## second transition state in the aqueous cleavage of the Si-O bond of Si(OPO(OH)2)(OSiH3)2-OSiH3 (a cluster model of SiO2) by F⁻, 3 further explicit waters, etchant at 1 mol/L, associative path; at this point: Si-O breaks and H transfer
ωB97M-V/SMD//B3LYP-D4 results
Si(central)–O(leaving) Wiberg index: 0.38
IAO charge on the central Si atom: 1.92 e
IAO charge on the leaving O: -0.89 e

## clean a-InGaZnO4 slab, C atom (bonded to 3 H and C; 0.2 Å above the adsorbate-free surface's top heavy atom; one of 2 alike) of intact adsorbed InEt3, coverage 0.86 × 10¹⁴ cm⁻²
PBEsol ΔSCF on r²SCAN+rVV10 geometries results
remark: its lab check passed, but had no case like this; one small patch, and a learned potential made the glass; at best metastable, as a reacted form is lower
binding energy E_b of the carbon 1s level with respect to the vacuum level of the surface without adsorbates (calibrated to one measured line): 290.08 eV

## solid Ga(C6H15N)Cl3 (SMILES of C6H15N: CCN(CC)CC), molecular crystal, space group Pna21, 4 formula units per primitive cell, hypothetical packing copied from the Al analogue, an ordered model of a disordered crystal
rev-vdW-DF2 results
remark: this method missed its lab check on differences between like compounds; this functional's sublimation energies depend on the pseudopotentials
vibrationless sublimation energy Δ_subE at 0 K: 113.0 kJ mol⁻¹
heat of sublimation at 298 K (approximated as static energy − 2RT): 108.1 kJ mol⁻¹
energy required to separate the crystal into isolated molecules frozen at their crystal geometry: 117.5 kJ mol⁻¹
negative of the monomer deformation energy in the crystal (−E_def): -4.5 kJ mol⁻¹

## AlMe3 adsorbed on bare β-Si3N4(0001), associative (non-dissociative) adsorption at 0.67 nm⁻²
r²SCAN+rVV10 results
remark: the surface is metastable, as it has a lower form; at best metastable, as a reacted form is lower in r2SCAN+rVV10
E_def(surface): 1.16 eV
adsorbate strain energy (distortion/interaction analysis): 2.57 eV
interaction energy between the deformed adsorbate and the deformed surface: -6.71 eV
nonlocal correlation contribution to the adsorption energy (dispersion): -0.41 eV

## third intermediate in the aqueous cleavage of the Si-O bond of Si(OH)F2-OSiH3 (a cluster model of SiO2) by water (helped by HF), 3 further explicit waters, etchant at 1 mol/L, associative path; at this point: adduct
B3LYP-D4/C-PCM results
Si(central)–O(leaving) bond length: 1.907 angstrom

## P21/c Hf0.5Zr0.5O2 with 6.25% of the cations replaced by Al, charge-balanced by O vacancies at 1.56% site concentration, in-plane cell vectors of the polar phase's (111) plane scaled by -1% biaxial strain, own orientation of lowest energy, one special quasi-random Hf15Zr15Al2O63 cell
r²SCAN+rVV10 results
remark: the monoclinic phase is strongly distorted
V per cation: 34.32 Å3
average biaxial film stress σ_f (compressive negative): 0.6 GPa

## 3C-SiC (F-43m) with Ga on 3.7% of the C sites (1.8×10²¹ cm⁻³), periodic array of neutral dopants, at the undoped r2SCAN lattice, no spin-orbit coupling
r²SCAN results
remark: not checked against measurements
total magnetic moment per dopant: 0.78 μB
magnetic moment of the gallium atom: 0.18 μB
mag. moment on the atoms bonded to Ga: 0.14 μB

## one cobalt atom on an unsupported, defect-free monolayer of 1H-MoTe2, as adsorbed, periodic sheet model with 63 atoms
r²SCAN+rVV10 results
HOMO energy relative to the vacuum level on the atom's side: -4.46 eV
ε_LUMO relative to E_vac on the atom's side: -3.80 eV